{"compound": "HfZrO4", "space_group": "Pc", "system": "Fe on Hf's site, net spin 6 μB at charge 0 and 5 μB at charge -1", "method": "DD-r²SCAN", "remark": "the same atoms are lower as another defect; the spin is unsure; the host also self-traps holes; such values missed their lab check", "vertical transition energy for radiative hole capture, initial charge state -1 [eV]": 0.11, "vertical excitation energy from the VBM to the defect level, initial charge state 0 [eV]": 2.66}
{"compound": "monoclinic ZrO2", "space_group": "P21/c", "system": "As on O's site, on the O site with 3 Zr neighbours at a mean 2.09 Å, net spin 0 μB at charge +3 and 1 μB at charge +2, in a metastable form at charge +3", "method": "DD-r²SCAN", "remark": "it has rearranged away from the named sites; one charge is never the lowest (negative U); such values missed their lab check", "vertical photoluminescence energy for electron capture at charge +3 [eV]": 1.32, "vertical optical transition energy for electron ionization at q = +2 [eV]": 4.48}
{"compound": "alpha-quartz silicon dioxide", "system": "point defect Ag_Si, μ_tot(q = -1) = 0 μB, μ_tot(q = -2) = 1 μB", "method": "HSE06", "remark": "a lower electronic state was found; such energies were too low in their lab check", "vertical photoluminescence energy for electron capture at charge -1 [eV]": 1.71, "vertical optical transition energy for electron ionization at q = -2 [eV]": 4.43, "vertical transition energy for radiative hole capture, initial charge state -2 [eV]": 3.39, "vertical excitation energy from the VBM to the defect level, initial charge state -1 [eV]": 6.11}
{"compound": "α-aluminium oxide", "space_group": "R-3c", "system": "Al-site Bi, spin-polarized, total moment 1 μB at charge state +1 and 0 μB at charge state 0", "method": "HSE06", "remark": "such energies were too low in their lab check", "vertical photoluminescence energy for electron capture at charge +1 [eV]": 4.10, "vertical optical transition energy for electron ionization at q = 0 [eV]": 6.47, "vertical transition energy for radiative hole capture, initial charge state 0 [eV]": 1.65, "vertical excitation energy from the VBM to the defect level, initial charge state +1 [eV]": 4.02}